Calculated properties

formula  space group  case  lab value  functional  remark  result
tetragonal ZnCdTe2  P-4m2  ε_biax = +1.2% in the (001) plane  -  bond-order (force field)  -  lowest ω_opt(Γ) (< 0 if imaginary) 90.34 cm^-1
Ti6InAlC2  P4/mmm  +6.75% shear strain between [001] and [100]  -  DFT-PBEsol  -  ⟨d_NN⟩ 2.237 angstrom; smallest first-neighbour distance of carbon 2.078 angstrom; distance from carbon to the furthest atom in its first coordination sphere 2.090 angstrom
HfVTe4  -  nanosheet  -  DFT-HSE06  doubtful: this k-mesh is coarse for a metal  work function Φ 5.2 eV
chalcopyrite silver gallium selenide  I-42d  -  melting point 856 °C, or 1129 K (chalcopyrite)  DFT-r2SCAN  -  temperature of fusion (T_fus) 1112 K
orthorhombic In2BSbAs2  Imm2  -  -  DFT-PBEsol  -  formation energy from the elements 0.1 eV/atom
rhombohedral Li2NbBiO6  R-3  -  -  DFT-PBEsol  -  calculated electronic band gap 1.5 eV
rhombohedral Ta3Nb3Ge2  R32  uniaxially strained by -1.5% along [0001]  -  DFT-PBE  -  density of states N(E) averaged over approximately E_F ± 0.2 eV 1.194 states/eV per atom
trigonal WMoS3Se  P3m1  uniaxially strained by -2.4% along [0001]  -  PET-OMat-S+D3(BJ) (machine-learned potential)  -  elastic strain energy 2.101 meV/atom; uniaxial stress σ (positive in tension) -1.641 GPa
cubic RuCu2Al  F-43m  -  -  RPBE  -  average volume per atom 13 Å3/atom
rhombohedral CaSrNF  R3m  ε_biax = -0.5% in the (0001) plane  -  DFT-r2SCAN  -  average volume per atom 17 Å3/atom
triclinic SrFe2P4O14  P-1  ε_biax = +1.5% in the (001) plane  -  DFT-PBEsol  not the ground state  magnetic moment per atom 0.5 μB per atom
monoclinic Ga4AsPSb2  Pm  -  -  DFT-HSE06  -  calculated direct gap E_g,dir 0.425 eV